Computed values

| Formula | Symmetry | System | Method | Result |
|---|---|---|---|---|
| BrSV | Pmmn, No. 59 | - | r2SCAN+rVV10 | atomic volume 22 Å³/atom |
| BeCMg | P4/nmm, No. 129 | - | diffusion Monte Carlo on cohesion (with LDA's fixed nodes) | diffusion Monte Carlo cohesive energy 4.09 eV/atom |
| ZrGe3 | Pmma | - | r2SCAN | atomic volume 19 Å³/atom |
| NbPd3Te3 | Pmmn, No. 59 | - | r2SCAN+rVV10 | formation energy per atom -0.4 eV/atom |
| TiV2O6 | Pmn21 | - | r2SCAN+U | atomic volume 10 Å³/atom |
| GaSbSe5Sn | P2_1/m, No. 11 | - | r2SCAN+rVV10 | magnetization M 0.0 μB per atom |
| F7Kr2Sc | P4mm, No. 99 | (211) face | r2SCAN | surface formation energy 0.2 J/m² |
| B4FeMn | Cmmm, No. 65 | - | r2SCAN | D_calc 5.15 g/cm3; decomposition energy (negative if stable) 157 meV atom⁻¹; energy of cohesion 5.56 eV/atom; DOS(E_F) 0.12 per eV per atom |
| ordered Ga1.5Al0.5O3 | P6_3/mcm, No. 193 | - | r2SCAN | atomic volume 10 Å³/atom |
| antifluorite K2O | - | - | a fit to the RPA's screening (on r2SCAN's bands) | screening parameter μ 1.28 Å⁻¹ |
| CoCrSi | Pnma, No. 62 | double counting: fixed, bands: pbesol, kelvin: 600 | PBEsol+DMFT at 600 K with a fixed double counting, paramagnetic | energy gap from paramagnetic DMFT 0.0 eV; local magnetic moment at long times in dynamical mean-field theory 2.39 μB; equal-time local moment from DMFT 2.97 μB |
| CuFeO8Rh4 | F-43m, No. 216 | - | r2SCAN+U | formation energy per atom -1.1 eV/atom |